{"compound": "NiCoFe6", "space_group": "Amm2", "system": "+0.5% biaxial strain in the (001) plane", "method": "vdW-DF", "total magnetic moment per atom [Bohr magnetons per atom]": 2.17}
{"compound": "CrF2", "space_group": "P2_1/c", "method": "HSEsol", "total magnetic moment per atom [Bohr magnetons per atom]": 1.33}
{"compound": "trirutile WCr2O6", "system": "spins alternating (100) planes", "method": "GGA-PBEsol", "total magnetic moment per atom [Bohr magnetons per atom]": 0.00}
{"compound": "Mn2NBr", "space_group": "R-3m", "method": "GGA-PBE", "remark": "not the ground state", "total magnetic moment per atom [Bohr magnetons per atom]": 1.40}
{"compound": "Al2TiLa3O9", "space_group": "P4/mmm", "system": "+3% biaxial strain in the (001) plane, other dimensions held", "method": "GGA-PBE", "total magnetic moment per atom [Bohr magnetons per atom]": 0.04}
{"compound": "CoTiBi2O6", "space_group": "Fm-3m", "method": "GGA-PBEsol", "total magnetic moment per atom [Bohr magnetons per atom]": 0.05}
{"compound": "FeNi2Co", "space_group": "I-4m2", "method": "MS2", "total magnetic moment per atom [Bohr magnetons per atom]": 1.45}
{"compound": "NiAsS3", "system": "ultrathin sheet, on the lattice of NiPS3", "method": "GGA-PBEsol", "total magnetic moment per atom [Bohr magnetons per atom]": 0.15}